Calculated properties

| compound | symmetry | case | theory | remark | result | measured |
|---|---|---|---|---|---|---|
| AgO$_{2}$Pd | Pmmm, no. 47 | -2% biaxial strain in the (001) plane | BEEF-vdW | - | lowest ω$_{opt}$(Γ) (< 0 if imaginary) 101.2 1/cm | - |
| CrS$_{4}$Se$_{2}$W$_{2}$ | P3m1, no. 156 | - | r2SCAN+rVV10 | - | length of lattice vector a 3.176 Å; unit-cell edge length c 19.49 Å; volumetric mass density 6.886 g/cm³; average nearest-neighbor distance 2.408 Å | - |
| PdSi$_{2}$Zr$_{2}$ | Immm, no. 71 | - | PBEsol | - | volume 16.6 Å³ per atom | - |
| B$_{2}$FeMn$_{3}$ | Fmm2, no. 42 | - | PET-OMat-S (machine-learned potential) | - | lowest ω$_{opt}$(Γ) (< 0 if imaginary) 199.5 1/cm | - |
| CaScZn4 | Pmmm | - | r²SCAN | - | length of lattice vector a 3.338 Å; cell parameter along the b axis 4.393 Å; unit-cell edge length c 7.691 Å; volumetric mass density 5.102 g/cm³; average nearest-neighbor distance 2.671 Å; minimum first-shell distance around Ca 3.077 Å | - |
| BiSbSc$_{2}$ | P6$_{3}$/mmc, no. 194 | at 1 GPa | HSE06 | without LO-TO splitting | highest-frequency Γ mode without LO–TO splitting 264 1/cm | - |
| Ti4Al3 | P6/mmm | +4.5% shear strain between [1-100] and [0001] | HISS | - | lowest ω$_{opt}$(Γ) (< 0 if imaginary) 150.2 1/cm | - |
| Br$_{2}$ClInMg | P4/mmm, no. 123 | +3% uniaxial strain along [110] | HSE06 | - | lowest ω$_{opt}$(Γ) (< 0 if imaginary) -30.88 1/cm | - |
| AuV$_{3}$ | Cmmm, no. 65 | - | PBEsol | - | total EPC strength λ 0.854; electron mean free path at 300 K 2.731 nm | - |
| PtTi$_{2}$W | P4/mmm, no. 123 | - | PBEsol | - | volumetric mass density 12.99 g/cm³; average nearest-neighbor distance 2.702 Å; length of lattice vector a 4.361 Å; unit-cell edge length c 3.191 Å; average nearest-neighbor distance at the 12-coordinate Ti site 2.829 Å | - |
| KMgNaP$_{2}$Zn | Pmm2, no. 25 | - | LDA | - | volume 20.7 Å³ per atom | - |
| CHf$_{2}$N$_{3}$Ta$_{2}$ | Pmmm, no. 47 | - | PBEsol | - | bulk modulus 305 GPa | - |
| AsCdGaS | R3m, no. 160 | - | PET-OMAD-S+D3(BJ) (machine-learned potential) | - | heat of formation -0.47 eV atom⁻¹ | - |
| NaRhS$_{2}$ | P$\bar{3}$m1, no. 164 | - | DD-r2SCANH | - | computed energy band gap 1.82 eV | - |
| anatase HfO2 | I41/amd | +2% uniaxial strain along [001], other dimensions held | PBE0 | - | computed energy band gap 6.89 eV | unstrained HfO2 (phase not stated): band gap = 5.5 eV (approximate) |
| LaYAl2In2 | P-3m1 | - | PBEsol | - | heat of formation -0.50 eV atom⁻¹ | - |